Simulation summary

PBEsol ΔSCF on r2SCAN+rVV10 geometries run on bare Cu(100), surface Cu atom (bonded to 2 H and 8 Cu; 0.1 Å above the adsorbate-free surface's top heavy atom) beside the adsorbed product of the step H2 → H* + H* (H2 dissociates at a bond to H), coverage 0.99 per nm² (remark: the product may have lower forms) finished: Cu 2p3/2 core-level binding energy relative to EF (calibrated against one experimental peak) = 932.81 eV, Cu 2p3/2 core-level shift with respect to the substrate line = 0.00 eV